Relaxed structures from a DFT study of the reaction Si-O + H2S → Si-SH + H-O of one molecule with one Si-O bond in porous organosilicate glass (SiCOH) with two methyl groups to three Si (modelled as Si27C18O45H54)

They can include metastable forms, forms that only their symmetry keeps from distorting, and reference structures, such as a clean host or a free molecule. Many lattices were held, and may come from another functional. Learned potentials proposed many of the starting structures, and made any amorphous part.

A cell of the film after the gas was taken out (18 C, 54 H, 45 O and 27 Si atoms), relaxed in r2SCAN+rVV10:
144
Lattice="13.1147 -0.3886 -0.0922 -0.3884 13.3201 0.3641 -0.1153 0.3827 12.5071" pbc="T T T"
O 9.802 -0.218 -0.011
C 11.477 3.265 0.025
O 3.068 1.088 0.197
H 11.397 9.866 0.448
C 10.463 10.434 0.38
Si 10.788 12.247 0.464
Si 8.315 -0.189 0.646
O 0.733 5.125 0.686
Si 1.992 11.12 0.709
O 7.986 1.327 1.133
H 11.395 2.919 1.062
Si 2.17 5.711 1.167
H 9.815 10.12 1.206
O 1.613 9.682 1.312
H 7.87 4.397 1.496
H 6.21 3.778 1.569
Si 3.08 0.424 1.662
H 3.322 3.63 1.748
O 1.858 7.112 1.91
O 2.429 12.145 1.888
O 11.543 12.622 1.863
C 7.157 3.845 2.115
O 4.527 0.663 2.324
C 3.041 4.542 2.286
H 4.424 8.759 2.3
O 7.938 12.142 2.307
Si 7.794 2.168 2.509
Si 1.999 8.61 2.473
H 6.703 9.36 2.479
O 1.954 1.127 2.582
H 3.955 4.987 2.693
H 6.982 4.422 3.029
H 2.393 4.247 3.117
C 3.698 8.921 3.104
O 12.61 10.64 3.217
O 9.212 2.236 3.297
Si 11.802 12.042 3.343
C 7.151 9.667 3.428
Si 5.534 0.322 3.542
O 6.756 1.373 3.493
H 8.177 9.284 3.458
H 3.818 9.951 3.46
O 0.875 8.78 3.639
Si 7.193 11.495 3.601
O 5.688 12.125 3.712
O 13.038 -0.221 3.858
H 3.954 8.244 3.926
Si 1.188 1.167 4.001
H 11.191 6.395 4.059
O 10.423 11.764 4.124
H 6.588 9.198 4.24
O 0.652 2.658 4.327
Si 0.183 10.034 4.383
Si 9.809 2.11 4.806
O 11.245 2.861 4.799
H 9.786 7.127 4.86
O 4.798 0.476 4.963
H 2.697 6.245 5.028
C 10.738 6.614 5.031
O 7.978 11.917 4.963
O 10.054 0.554 5.195
O 2.178 0.724 5.19
O 1.312 10.881 5.181
O 12.184 9.064 5.304
Si 12.75 2.829 5.396
Si 9.512 12.271 5.379
H 10.534 5.656 5.519
H 8.504 3.944 5.8
O 0.037 4.757 5.79
Si 3.537 0.315 5.97
H 7.701 2.38 6.028
C 8.672 2.886 6.031
H 2.986 4.799 5.997
C 2.63 5.834 6.041
Si 11.862 7.651 6.047
H 2.387 8.485 6.329
O 0.175 7.298 6.426
Si 0.884 5.848 6.631
H 3.907 9.344 6.626
H 12.64 0.758 6.743
H 3.303 6.397 6.692
Si 1.971 10.851 6.669
O 3.024 12.079 6.787
C 12.87 1.812 6.931
C 2.86 9.259 6.937
H 9.888 10.345 6.852
C 10 11.43 6.936
H 9.084 2.825 7.043
H 3.799 2.428 7.213
H 11.053 11.632 7.164
C 3.781 1.361 7.459
H 0.762 2.252 7.451
O 11.169 8.02 7.471
H 12.174 2.179 7.693
O 0.737 11.069 7.715
H 9.397 11.781 7.779
H 4.728 1.115 7.951
H 2.828 8.925 7.979
H 2.974 1.191 8.18
O 0.828 5.483 8.22
H 4.709 10.245 8.92
H 4.644 7.322 9.103
Si 11.5 8.047 9.062
Si 0.441 10.854 9.288
O 12.484 9.289 9.41
O 12.249 6.662 9.455
H 2.549 3.627 9.647
H 4.357 5.641 9.572
H 4.647 11.867 9.616
Si 0.456 6.135 9.656
H 9.413 9.125 9.743
H 9.265 7.36 9.777
C 4.669 10.8 9.861
O -0.159 12.223 9.912
C 4.506 6.652 9.959
C 9.933 8.197 10.004
O 1.832 10.481 10.009
H 3.947 2.624 10.091
O 1.689 7.056 10.161
H 5.592 10.599 10.412
C 3.108 3.202 10.488
H 5.434 6.661 10.54
O 1.307 0.999 10.68
O 0.161 4.917 10.663
Si 3.202 10.329 10.86
Si 3.084 7.22 10.984
H 6.933 0.309 11.053
H 3.515 4.026 11.084
H 10.122 8.202 11.082
Si -0.042 13.045 11.299
O 3.296 8.787 11.364
Si 2.031 2.171 11.556
O 11.614 13.116 11.726
H 10.949 2.865 11.888
H 9.853 10.553 11.948
H 6.792 11.956 11.936
Si -0.007 4.385 12.198
O 3.103 11.309 12.165
O 0.891 3.033 12.315
C 6.559 12.966 12.288
H 10.743 4.545 12.425
O 2.996 6.367 12.364
O 0.584 12.085 12.447
H 5.552 12.948 12.718

A cell of the film with the gas or its products, at a minimum along the reaction's path (18 C, 56 H, 45 O, 1 S and 27 Si atoms), relaxed in r2SCAN+rVV10:
147
Lattice="12.8993 0.5674 -0.1927 0.5635 13.8189 0.6323 -0.2116 0.6282 13.1266" pbc="T T T"
H 8.462 2.725 0.187
Si 7.707 0.417 0.384
O 0.807 2.887 0.545
O 10.357 6.755 0.497
H 3.983 0.653 0.794
C 7.846 2.172 0.903
H 6.866 2.657 0.957
O 1.046 12.25 0.95
O 2.205 6.039 1.219
O 9.692 13.454 1.169
O 7.489 10.852 1.353
O 11.139 11.282 1.521
H 4.514 11.757 1.508
O 0.766 0.593 1.817
H 8.324 2.268 1.884
O 12.626 6.616 1.859
O 7.165 13.431 1.908
Si 0.501 2.172 1.953
Si 10.999 6.698 1.991
O 11.866 3.047 2.202
H 1.144 8.8 2.232
Si 10.693 12.695 2.18
Si 6.81 11.907 2.387
Si 0.722 12.903 2.403
O 12.007 13.603 2.395
Si 1.26 6.378 2.5
C 4.991 11.696 2.492
O 10.512 5.294 2.668
H 10.902 9.057 2.694
H 4.738 10.727 2.934
C 1.44 8.122 3.041
C 10.449 8.115 3.013
H 9.361 8.224 2.966
O 1.487 2.78 3.092
H 4.563 12.48 3.127
H 6.541 1.58 3.276
Si 11.247 4.035 3.343
H 2.473 8.347 3.323
O 9.992 12.425 3.602
O 1.691 5.369 3.709
H 0.957 10.869 3.72
H 2.491 11.744 3.672
O 7.472 11.648 3.849
C 1.409 11.866 3.751
H 0.802 8.325 3.907
H 5.297 0.665 4.126
H 10.718 7.93 4.059
O 10.17 3.241 4.221
Si 1.209 3.919 4.229
C 6.093 1.405 4.257
O 12.493 4.518 4.285
H 5.631 2.34 4.591
Si 8.838 11.982 4.67
H 1.18 12.307 4.727
H 11.361 14.015 4.851
H 12.175 0.992 5.01
H 2.355 0.553 5.052
H 9.492 9.645 5.056
Si 7.335 0.817 5.479
Si 10.109 2.195 5.469
O 1.979 3.54 5.586
O 8.538 1.89 5.669
C 9.384 10.543 5.668
O 8.564 13.229 5.661
C 11.688 14.521 5.761
H 3.802 0.945 6.001
C 2.718 0.807 6.054
S 8.981 6.192 6.121
H 10.347 10.75 6.146
H 9.597 5.04 6.437
H 8.655 10.337 6.457
H 11.632 13.81 6.592
Si 1.901 2.327 6.687
O 10.631 2.966 6.809
O 0.329 2.027 6.979
H 12.238 5.586 6.973
H 9.512 6.826 7.178
H 3.086 13.778 7.351
Si 12.003 3.241 7.643
O 7.209 14.444 7.564
C 12.243 5.044 7.924
H 7.736 3.452 7.992
O 2.572 2.873 8.056
Si 6.497 1.353 8.372
O 5.022 2.028 8.418
H 12.481 12.44 8.454
H 0.3 4.66 8.618
H 11.455 5.462 8.56
H 8.788 2.21 8.679
C 7.778 2.629 8.713
H 10.777 12.338 8.944
O 11.881 2.425 9.048
Si 3.703 2.58 9.181
C 11.767 12.698 9.243
H 11.732 13.789 9.321
H 4.386 4.919 9.41
H 7.617 3.04 9.717
C 4.064 4.13 10.098
O 7.149 13.985 10.111
O 3.155 1.417 10.182
H 9.453 5.953 10.185
H 3.175 4.482 10.63
Si 12.06 2.58 10.651
O 12.502 10.328 10.664
H 4.864 3.982 10.833
Si 12.281 11.944 10.829
H 8.538 7.264 10.944
H 3.673 7.152 11
O 0.071 3.349 11.105
C 9.156 6.384 11.147
H 9.83 3.511 11.151
H 9.858 1.744 11.296
O -0.029 0.75 11.432
O 11.474 8.008 11.404
C 10.426 2.66 11.494
H 6.973 9.23 11.46
O 0.779 11.997 11.585
H 8.534 5.651 11.67
Si 6.94 13.623 11.657
Si 12.461 9.213 11.841
O 7.072 0.961 11.939
O 7.606 12.187 11.944
O 11.132 12.161 11.988
O 5.371 13.539 12.033
O 1.276 5.481 12.065
C 3.661 7.057 12.089
Si 10.614 6.846 12.164
Si 4.026 14.439 12.198
O 1.038 8.097 12.343
Si 0.158 4.357 12.365
O 11.598 5.573 12.408
H 4.314 6.224 12.366
H 4.082 7.972 12.514
C 6.726 9.527 12.483
H 5.664 9.79 12.505
Si 1.244 13.21 12.545
O 2.842 13.362 12.458
H 10.55 2.744 12.58
Si 1.963 6.81 12.725
H 4.504 2.449 12.818
C 3.634 1.801 12.968
Si 7.735 10.965 13.008
H 2.75 2.442 13.05
H 6.885 8.666 13.14
O 9.305 10.55 13.069
O 11.869 9.942 13.181
Si 10.788 11.159 13.225

A cell of the film with the gas or its products, at a minimum along the reaction's path (18 C, 56 H, 45 O, 1 S and 27 Si atoms), relaxed in r2SCAN+rVV10:
147
Lattice="12.8993 0.5674 -0.1927 0.5635 13.8189 0.6323 -0.2116 0.6282 13.1266" pbc="T T T"
H 8.159 2.692 0.092
O 0.839 2.915 0.506
O 10.15 6.659 0.62
H 3.89 0.417 0.669
C 7.622 2.08 0.823
O 1.101 12.302 0.861
Si 8.166 14.145 0.913
H 6.616 2.489 0.95
O 7.004 10.672 1.092
O 9.634 13.469 1.13
O 1.943 6.083 1.28
O 11.028 11.325 1.726
O 7.078 13.262 1.744
O 0.807 0.623 1.778
H 8.15 2.174 1.778
Si 0.512 2.197 1.908
O 12.392 6.644 2.021
H 4.324 11.81 1.977
O 11.861 3.057 2.116
Si 10.767 6.617 2.126
Si 10.663 12.84 2.201
O 12.017 13.71 2.237
H 0.933 8.83 2.33
Si 6.749 11.752 2.278
Si 0.733 12.946 2.307
Si 1.04 6.412 2.593
O 10.359 5.17 2.787
H 10.512 8.951 2.838
C 5.001 11.663 2.825
O 1.459 2.815 3.076
H 9.015 8.046 3.086
C 1.239 8.152 3.134
C 10.107 7.985 3.154
Si 11.186 3.899 3.336
H 4.784 10.685 3.265
H 2.277 8.371 3.398
O 7.779 11.4 3.491
H 2.411 11.595 3.483
C 1.362 11.854 3.64
H 4.79 12.43 3.577
H 7.273 2.784 3.729
H 0.789 10.922 3.659
O 10.012 12.818 3.678
O 1.511 5.391 3.776
H 0.616 8.362 4.01
H 5.662 2.187 4.165
O 10.172 2.955 4.158
Si 1.121 3.9 4.248
H 10.367 7.826 4.206
O 12.405 4.381 4.314
Si 8.737 12.218 4.521
C 6.655 2.43 4.559
H 1.267 12.328 4.621
H 12.606 1.182 4.669
H 8.761 5.452 4.798
H 11.9 13.812 4.933
H 2.394 0.539 5.131
O 7.874 13.468 5.101
H 6.547 3.262 5.263
Si 7.417 0.98 5.396
Si 10.4 1.94 5.428
H 9.91 10.275 5.439
O 1.921 3.542 5.589
O 8.989 1.228 5.734
C 12.265 14.516 5.685
H 3.91 1.088 5.87
C 9.357 11.122 5.855
C 2.854 0.876 6.066
S 8.696 5.74 6.108
H 9.52 4.721 6.413
H 8.535 10.728 6.459
H 10.03 11.675 6.52
H 12.553 13.959 6.582
Si 2.002 2.366 6.724
O 10.788 2.855 6.717
O 6.673 0.686 6.81
H 12.259 5.531 6.872
O 0.484 1.987 7.165
H 3.373 13.872 7.419
Si 12.067 3.22 7.658
C 12.238 5.041 7.85
O 2.765 3.009 8.002
H 7.942 3.351 7.965
Si 6.596 1.321 8.303
O 5.171 2.078 8.447
H 11.407 5.469 8.421
H 11.9 12.424 8.531
H 8.941 2.037 8.603
H 0.265 4.714 8.575
C 7.955 2.507 8.663
O 11.801 2.476 9.082
Si 3.823 2.617 9.168
H 10.273 12.379 9.242
C 11.301 12.724 9.396
H 11.295 13.818 9.439
H 4.526 4.926 9.566
H 7.826 2.902 9.677
O 7.211 13.885 9.972
O 3.187 1.407 10.057
C 4.171 4.103 10.194
H 9.492 5.829 10.28
Si 12.028 2.645 10.676
H 3.269 4.44 10.717
O 12.232 10.396 10.794
H 4.943 3.898 10.944
Si 12.003 12.014 10.933
H 8.434 7.064 10.974
O -0.045 3.473 11.092
H 9.765 3.43 11.234
C 9.113 6.244 11.22
H 3.586 7.343 11.175
H 7.399 9.122 11.208
O 0.06 0.885 11.428
H 9.905 1.671 11.396
O 0.538 12.118 11.499
Si 6.935 13.52 11.51
C 10.421 2.622 11.571
O 11.266 8.061 11.568
H 8.53 5.467 11.726
O 7.595 12.084 11.816
O 5.353 13.442 11.825
H 5.833 9.495 11.935
Si 12.259 9.274 11.964
Si 4.006 14.33 12.025
O 1.203 5.574 12.063
C 6.895 9.35 12.152
O 10.984 12.237 12.204
O 2.799 13.253 12.185
Si 10.49 6.82 12.288
C 3.525 7.213 12.259
Si 0.111 4.429 12.383
O 0.858 8.175 12.39
Si 1.207 13.252 12.43
H 4.176 6.38 12.54
O 7.601 14.674 12.451
O 11.57 5.63 12.55
H 10.564 2.725 12.653
H 3.909 8.12 12.734
H 4.419 2.284 12.778
Si 1.801 6.909 12.794
H 7.001 8.487 12.817
C 3.561 1.61 12.867
Si 7.616 10.863 12.89
H 2.661 2.227 12.951
O 11.725 9.986 13.34
O 9.171 10.602 13.287
Si 10.654 11.21 13.423

A cell of the film with the gas or its products, at a minimum along the reaction's path (18 C, 56 H, 45 O, 1 S and 27 Si atoms), relaxed in r2SCAN+rVV10:
147
Lattice="12.8993 0.5674 -0.1927 0.5635 13.8189 0.6323 -0.2116 0.6282 13.1266" pbc="T T T"
H 8.758 2.738 0.183
Si 7.831 0.469 0.26
O 1.017 2.767 0.334
H 3.956 0.566 0.645
O 10.438 6.522 0.566
H 7.057 2.76 0.687
C 8.004 2.219 0.783
O 1.336 11.935 0.904
O 9.771 13.447 1.137
O 2.159 5.748 1.176
O 7.473 10.978 1.155
O 1.028 0.397 1.569
O 11.075 11.204 1.633
H 4.547 11.82 1.581
Si 0.724 1.968 1.695
O 7.209 13.553 1.743
H 8.319 2.272 1.831
O 12.062 2.813 1.858
O 12.638 6.461 1.999
Si 11.013 6.414 2.072
Si 10.808 12.729 2.144
O 12.207 13.523 2.13
H 1.304 8.568 2.271
Si 6.906 12.03 2.253
Si 0.918 12.73 2.263
Si 1.313 6.141 2.51
C 5.107 11.785 2.522
O 10.593 4.936 2.638
H 10.646 8.731 2.768
O 1.679 2.557 2.877
H 9.208 7.739 3.048
H 4.923 10.811 2.988
Si 11.376 3.605 3.091
C 10.301 7.75 3.11
C 1.619 7.867 3.051
H 4.708 12.559 3.186
H 2.678 8.038 3.265
H 5.798 2.245 3.412
O 7.716 11.792 3.646
O 10.22 12.685 3.646
O 1.742 5.092 3.688
H 2.552 11.608 3.725
C 1.474 11.787 3.736
O 10.371 2.595 3.829
H 0.972 10.814 3.766
H 1.05 8.09 3.959
Si 1.311 3.587 4.077
O 12.594 4.036 4.096
H 10.581 7.634 4.16
H 4.878 1.066 4.357
C 5.598 1.888 4.427
Si 8.882 12.467 4.561
H 1.222 12.321 4.658
H 5.121 2.698 4.989
H 12.462 6.253 5.13
O 8.394 13.931 5.056
Si 7.142 1.326 5.248
O 8.223 2.554 5.338
Si 9.847 2.54 5.375
O 2.002 3.194 5.475
H 9.532 10.364 5.633
H 0.593 0.419 5.734
C 9.266 11.367 5.981
O 10.393 3.909 6.08
H 11.167 14.042 6.081
C 10.475 1.015 6.195
C 12.141 6.288 6.171
H 11.315 6.998 6.272
C 1.323 0.63 6.523
H 8.401 11.28 6.647
H 10.102 11.757 6.569
H 11.435 1.167 6.694
O 6.86 0.812 6.769
Si 1.467 2.438 6.823
H 12.973 6.67 6.774
H 2.852 14.047 6.832
Si 11.619 4.65 6.85
O 12.894 3.626 7.03
H 10.335 14.468 7.582
H 7.592 3.678 7.946
O 2.499 2.775 8.011
H 1.578 13.92 8.062
Si 6.549 1.451 8.231
O 5.002 1.956 8.224
H 12.386 2.544 8.406
H 12.261 12.309 8.489
H 8.738 2.499 8.605
C 7.695 2.837 8.639
S 10.734 5.004 8.751
O 12.284 1.854 9.084
Si 3.694 2.451 9.058
H 11.78 5.703 9.224
H 10.623 12.107 9.153
H 4.377 4.785 9.338
C 11.615 12.531 9.344
H 11.529 13.618 9.417
H 7.508 3.202 9.656
O 7.308 14.071 9.948
O 3.216 1.235 10.026
C 4.076 3.977 10.013
H 9.125 6.558 10.235
Si 12.287 2.333 10.636
H 3.198 4.313 10.574
H 4.894 3.815 10.723
O 12.519 10.239 10.79
O 0.156 3.216 10.95
Si 12.304 11.861 10.895
H 9.968 3.12 10.955
H 3.679 7.155 11.028
H 10.136 1.383 11.29
C 9.075 6.343 11.302
H 7.076 9.262 11.329
C 10.615 2.363 11.405
H 8.772 5.298 11.423
O 11.475 7.912 11.485
O 0.837 11.972 11.467
Si 7.134 13.663 11.494
O 0.265 0.686 11.667
H 8.295 6.97 11.747
O 7.248 0.993 11.799
O 7.841 12.237 11.758
O 1.288 5.423 11.894
O 5.57 13.508 11.872
Si 12.449 9.117 11.954
Si 4.154 14.288 12.046
C 3.662 6.976 12.107
O 11.268 12.123 12.146
Si 0.234 4.234 12.201
Si 10.643 6.694 12.192
H 5.703 10.002 12.167
O 11.662 5.417 12.301
H 4.304 6.115 12.318
C 6.734 9.654 12.292
O 3.056 13.117 12.31
H 10.694 2.56 12.481
O 1.028 7.996 12.458
Si 1.455 13.038 12.51
H 4.092 7.851 12.603
H 4.583 2.305 12.689
Si 1.955 6.68 12.702
C 3.688 1.683 12.795
H 2.816 2.341 12.789
Si 7.799 11.035 12.86
H 6.736 8.833 13.016
O 9.33 10.52 13.05
O 11.852 9.837 13.299
Si 10.814 11.094 13.322

A cell of the film after the reaction (18 C, 56 H, 45 O, 1 S and 27 Si atoms), relaxed in r2SCAN+rVV10:
147
Lattice="12.8993 0.5674 -0.1927 0.5635 13.8189 0.6323 -0.2116 0.6282 13.1266" pbc="T T T"
H 8.737 2.735 0.177
Si 7.815 0.464 0.25
O 1.033 2.77 0.337
H 3.959 0.541 0.643
O 10.437 6.517 0.576
H 7.035 2.753 0.678
C 7.984 2.214 0.775
O 1.348 11.934 0.915
O 7.416 10.966 1.132
O 9.757 13.445 1.127
O 2.154 5.738 1.171
O 1.028 0.398 1.574
O 11.063 11.209 1.638
H 4.514 11.824 1.635
Si 0.734 1.971 1.697
O 7.194 13.545 1.731
H 8.297 2.267 1.824
O 12.072 2.824 1.856
O 12.64 6.478 2.013
Si 11.015 6.421 2.082
Si 10.8 12.739 2.137
O 12.199 13.535 2.103
H 1.374 8.563 2.245
Si 6.891 12.023 2.247
Si 0.91 12.736 2.263
Si 1.32 6.14 2.51
C 5.096 11.802 2.563
O 10.604 4.943 2.652
H 10.632 8.737 2.772
O 1.69 2.553 2.882
C 1.654 7.864 3.041
Si 11.386 3.608 3.093
H 9.202 7.733 3.053
C 10.295 7.754 3.116
H 4.912 10.841 3.054
H 4.722 12.595 3.22
H 2.712 8.013 3.277
H 5.802 2.241 3.39
O 7.736 11.774 3.618
O 10.223 12.712 3.643
O 1.748 5.09 3.687
H 0.977 10.8 3.738
C 1.436 11.794 3.75
O 10.377 2.595 3.821
H 2.52 11.663 3.791
H 1.069 8.112 3.933
Si 1.322 3.585 4.081
O 12.605 4.03 4.1
H 10.574 7.646 4.167
H 4.848 1.133 4.386
C 5.603 1.926 4.419
Si 8.88 12.468 4.545
H 1.113 12.3 4.665
H 5.167 2.772 4.96
O 8.358 13.923 5.036
H 12.451 6.235 5.115
Si 7.133 1.326 5.238
O 8.239 2.53 5.338
Si 9.863 2.522 5.369
O 2.016 3.199 5.479
H 9.559 10.38 5.625
H 0.752 0.4 5.702
C 9.273 11.379 5.969
H 11.206 14.034 6.038
O 10.403 3.884 6.09
C 10.51 0.994 6.166
C 12.142 6.273 6.16
H 11.318 6.983 6.267
C 1.387 0.637 6.562
H 8.406 11.278 6.63
H 10.098 11.787 6.559
H 11.471 1.153 6.66
O 6.836 0.81 6.756
Si 1.489 2.452 6.835
H 12.981 6.658 6.751
Si 11.626 4.639 6.851
H 2.952 14.059 6.993
O 0.005 3.051 7.223
H 10.379 14.43 7.552
H 7.614 3.658 7.911
O 2.509 2.823 8.025
H 1.551 13.945 8.076
Si 6.542 1.45 8.221
O 4.997 1.962 8.229
H 12.403 2.545 8.409
H 12.247 12.283 8.495
H 8.737 2.48 8.608
C 7.698 2.829 8.62
S 10.745 5.007 8.752
O 12.288 1.854 9.084
Si 3.698 2.469 9.069
H 11.781 5.73 9.211
H 10.606 12.138 9.166
C 11.61 12.534 9.35
H 4.406 4.794 9.369
H 11.556 13.624 9.412
H 7.501 3.215 9.627
O 7.303 14.069 9.937
O 3.203 1.251 10.026
C 4.106 3.98 10.037
H 9.115 6.521 10.253
Si 12.281 2.329 10.638
H 3.239 4.317 10.614
H 4.932 3.801 10.734
O 12.49 10.233 10.794
H 9.958 3.114 10.941
Si 12.287 11.856 10.903
O 0.153 3.209 10.959
H 3.662 7.184 11.027
H 10.126 1.377 11.272
C 9.071 6.307 11.321
H 7.106 9.246 11.304
C 10.603 2.357 11.394
H 8.783 5.258 11.445
O 11.455 7.904 11.489
O 0.823 11.955 11.484
Si 7.122 13.659 11.481
O 0.248 0.674 11.672
O 7.826 12.233 11.748
O 7.234 0.988 11.789
H 8.286 6.925 11.767
O 1.288 5.424 11.887
O 5.557 13.507 11.85
Si 12.424 9.112 11.96
Si 4.143 14.287 12.037
C 3.645 7.012 12.107
H 5.705 9.975 12.107
Si 0.239 4.232 12.204
Si 10.638 6.68 12.204
O 11.248 12.122 12.151
O 11.669 5.413 12.316
H 4.306 6.169 12.327
C 6.736 9.637 12.257
O 3.045 13.114 12.292
H 10.673 2.55 12.471
O 1.003 7.994 12.468
Si 1.448 13.03 12.514
H 4.052 7.901 12.598
H 4.569 2.297 12.691
Si 1.943 6.685 12.7
C 3.679 1.666 12.798
H 2.803 2.32 12.805
Si 7.774 11.029 12.848
H 6.728 8.818 12.983
O 9.307 10.527 13.064
O 11.826 9.834 13.304
Si 10.793 11.095 13.329

A cell of the film after the gas was taken out (18 C, 54 H, 45 O and 27 Si atoms), relaxed in r2SCAN+rVV10:
144
Lattice="12.8993 0.5674 -0.1927 0.5635 13.8189 0.6323 -0.2116 0.6282 13.1266" pbc="T T T"
H 8.46 2.728 0.211
Si 7.708 0.415 0.367
O 0.831 2.868 0.534
O 10.405 6.785 0.516
H 4.013 0.693 0.799
C 7.844 2.161 0.917
O 1.005 12.284 0.922
H 6.864 2.644 0.982
O 9.698 13.456 1.135
O 2.256 6.037 1.244
O 7.504 10.837 1.331
O 11.153 11.296 1.514
H 4.522 11.746 1.471
O 0.776 0.59 1.828
Si 0.519 2.171 1.95
H 8.323 2.235 1.9
O 12.674 6.611 1.876
O 7.173 13.414 1.885
Si 11.048 6.705 2.007
O 11.884 3.057 2.188
Si 10.689 12.71 2.163
H 1.19 8.791 2.258
Si 6.815 11.89 2.361
Si 0.708 12.911 2.39
O 11.995 13.626 2.394
Si 1.307 6.37 2.524
C 4.995 11.676 2.455
O 10.539 5.307 2.679
H 10.959 9.063 2.72
H 4.744 10.703 2.889
C 10.514 8.118 3.044
H 9.425 8.227 3.017
O 1.504 2.781 3.088
C 1.484 8.114 3.067
H 4.564 12.452 3.097
H 6.418 1.505 3.249
Si 11.264 4.031 3.34
H 2.515 8.34 3.354
H 2.466 11.699 3.63
O 9.969 12.444 3.576
O 1.725 5.357 3.734
H 0.913 10.858 3.681
C 1.387 11.844 3.719
O 7.464 11.63 3.829
H 0.843 8.316 3.932
H 10.809 7.939 4.084
H 5.227 0.57 4.152
C 6 1.34 4.245
O 10.183 3.233 4.202
Si 1.225 3.907 4.238
O 12.508 4.515 4.283
H 5.515 2.266 4.569
Si 8.825 11.988 4.649
H 1.174 12.281 4.7
H 11.342 14.009 4.833
H 9.556 9.673 5.031
H 2.252 0.505 5.11
H 12.115 0.933 5.107
Si 7.287 0.812 5.449
Si 10.057 2.189 5.447
O 8.47 1.914 5.583
O 1.981 3.51 5.598
C 9.399 10.561 5.647
O 8.533 13.228 5.642
C 11.614 14.491 5.773
C 2.623 0.764 6.108
H 3.71 0.866 6.053
H 10.343 10.802 6.147
H 8.663 10.32 6.419
H 11.476 13.769 6.585
Si 1.852 2.318 6.716
O 10.559 2.923 6.807
H 12.097 5.59 6.901
O 0.271 2.072 7
H 2.963 13.752 7.418
Si 11.913 3.267 7.634
O 7.2 14.449 7.554
C 12.083 5.084 7.871
H 7.785 3.428 8.002
O 2.542 2.859 8.079
Si 6.484 1.359 8.36
O 5.02 2.061 8.391
H 11.244 5.487 8.449
H 12.558 12.484 8.459
H 0.107 4.759 8.598
H 8.789 2.159 8.704
C 7.789 2.605 8.722
H 10.846 12.3 8.901
O 11.811 2.482 9.059
Si 3.701 2.584 9.178
C 11.812 12.696 9.231
H 11.729 13.784 9.325
H 4.347 4.933 9.4
H 7.623 3.016 9.725
C 4.056 4.137 10.093
O 7.106 13.988 10.1
O 3.195 1.408 10.185
H 9.463 5.982 10.217
H 3.175 4.473 10.648
Si 12.061 2.614 10.652
O 12.554 10.332 10.675
H 4.876 3.999 10.806
Si 12.322 11.948 10.823
H 3.695 7.145 11.01
H 8.552 7.278 11.006
O 0.084 3.379 11.094
H 9.847 3.526 11.227
C 9.181 6.402 11.187
O -0.001 0.774 11.376
H 9.894 1.76 11.383
O 11.512 8.021 11.416
H 7.018 9.242 11.415
C 10.461 2.683 11.557
O 0.816 12.015 11.571
H 8.575 5.66 11.718
Si 6.939 13.627 11.651
O 7.07 0.976 11.921
Si 12.503 9.222 11.855
O 7.634 12.202 11.931
O 11.17 12.167 11.978
O 1.317 5.482 12.093
C 3.696 7.053 12.1
O 5.379 13.522 12.061
Si 10.651 6.865 12.183
Si 4.049 14.448 12.214
Si 0.186 4.365 12.37
O 11.634 5.591 12.432
H 4.346 6.216 12.37
O 1.074 8.098 12.378
C 6.759 9.536 12.437
H 5.698 9.804 12.445
H 4.128 7.966 12.518
Si 1.252 13.239 12.53
O 2.852 13.392 12.493
H 10.617 2.776 12.638
H 4.546 2.468 12.807
Si 2.003 6.811 12.751
C 3.67 1.83 12.966
H 2.792 2.478 13.039
O 9.334 10.561 13.05
Si 7.763 10.97 12.982
H 6.905 8.672 13.093
O 11.899 9.957 13.189
Si 10.816 11.172 13.217
